Crystal & Symmetry & System & Method & Remark & Result & lab value \\
\hline
ordered Sn$_{0.5}$Ge$_{0.5}$O$_2$ & P2/c & (100) plane strained biaxially by -3.6% & PBEsol & - & total energy per atom referenced to zero strain 28.35 meV atom⁻¹; average in-plane stress (tensile positive) -12.47 GPa & - \\
WMoO6 & P4mm & +1.2% biaxial strain in the (001) plane & PBE & - & length of lattice vector a 5.395 Å; lattice parameter c 4.011 Å; ρ$_{calc}$ 5.346 g/cm^3; mean NN distance 1.833 Å; shortest Mo–neighbor distance in the first coordination shell 1.719 Å; distance from Mo to its farthest first-shell neighbor 1.922 Å & - \\
Cu$_3$Co & R$\bar{3}$m & - & PBE & - & length of lattice vector a 2.526 Å; lattice parameter c 25.22 Å; ρ$_{calc}$ 8.921 g/cm^3; mean NN distance 2.526 Å & - \\
Sn2S3Se & - & sheet & rSCAN & doubtful & conduction band minimum below the vacuum level 5.17 eV & - \\
columbium (Nb) & Im$\bar{3}$m & - & PBE & - & B$_0$ 168 GPa & bulk modulus = 170 GPa (bcc) \\
Hf3S4Se2 & P-3m1 & +2% biaxial strain in the (0001) plane & rev-vdW-DF2 & - & total energy per atom referenced to zero strain 8.855 meV atom⁻¹; average in-plane stress (tensile positive) 2.994 GPa & - \\
ZnHgPb$_2$S$_4$ & Cm & - & r2SCAN+rVV10 & - & reciprocal of the direction-averaged inverse hole effective mass 1.024 m₀ & - \\
Ca$_3$AsSb & Pmm2 & (001) plane strained biaxially by +2% & B3LYP & - & calculated smallest valence-to-conduction band gap at the same k-point 1.782 eV & - \\